AlIn<sub>3</sub>P<sub>2</sub>As<sub>2</sub> (Cmm2) was studied in rev-vdW-DF2, where its calculated minimum direct band gap equals 0.549 eV.
Within HSE, InLiRbCsH<sub>6</sub> (P3m1) is found to have a calculated E<sub>gap</sub> of 2.59 eV.
ZnCaBaTe<sub>3</sub> (Cmcm) was studied in HISS, where its volume per atom equals 33.7 A^3/atom.
Within GGA-PBEsol, chalcopyrite magnesium silicon phosphide is found to have an elastic tensor component C<sub>33</sub> of 78.47 GPa, an elastic tensor component C<sub>44</sub> of 50.04 GPa, a Hill-averaged Poisson ratio of 0.315, a polycrystalline longitudinal sound velocity of 7.188 km s⁻¹, a polycrystalline transverse sound velocity of 3.739 km s⁻¹ and a Debye temperature Θ<sub>D</sub> from the average sound velocity of 453.6 K.
Ba2Cu3S5 (Cmmm) (+1% biaxial strain in the (001) plane) was studied in WC, where its volume per atom equals 23.8 A^3/atom.
AlGa<sub>3</sub>N<sub>3</sub>Sb (Cm) (biaxially strained by -2.4% in the (001) plane) was studied in PET-OMat-S (machine-learned potential), where its ΔE vs. the undeformed cell equals 8.923 meV/atom and its mean biaxial stress (tension positive) equals -4.027 GPa.
Within r²SCAN, GaInAsP (R3m) is found to have a highest zone-center phonon frequency of the computed cell of 375.8 cm⁻¹ and a mixing energy relative to InGaP<sub>2</sub> and InGaAs<sub>2</sub> in the R-3m structure of 16.48 meV/atom.
B2 cobalt aluminide (Pm-3m) (biaxially strained by +2% in the (111) plane) was studied in HSE03, where its calculated E<sub>gap</sub> equals 0.00 eV. In experiments on unstrained CoAl (Pm-3m), the band gap is 0 eV (metallic, no gap).
Within HSE06+D3(BJ), silver tetrachloroaurate (C2/c) is found to have an E<sub>form</sub> of -0.45 eV/atom.
Within HISS, CuPdEu<sub>2</sub>P<sub>2</sub> (P-6m2) is found to have a net spin moment of 2.31 μ_B/atom.
YTeBr (Pmmn) ((001)-plane biaxial strain: +2%, cell clamped out of plane) was studied in LDA, where its lowest Γ-point phonon frequency excluding acoustic modes (imaginary reported as negative) equals 48.97 cm⁻¹.
AlAg<sub>2</sub>Sr (R3m) was studied in r²SCAN, where its E<sub>form</sub> equals -0.19 eV/atom.
Within CAM-B3LYP, Be2Br3I (Cm) is found to have a calculated minimum direct band gap of 8.942 eV.
Within PBEsol+DMFT, LaRu2Ga2B (P4/mmm) is found to have a largest screened d-shell local moment in the paramagnetic phase of 0.065 Bohr magnetons, a largest instantaneous d-shell moment m<sub>inst</sub> of 1.477 Bohr magnetons and a quasiparticle mass renormalization of 1.081.
Within GGA-PBEsol, WFr<sub>2</sub>OCl<sub>5</sub> (I4mm) (pressure: 2 GPa) is found to have a volume per atom of 26.6 A^3/atom.
Within r²SCAN, In2Al4AsPSb4 (Cm) is found to have a volume per atom of 28.5 A^3/atom.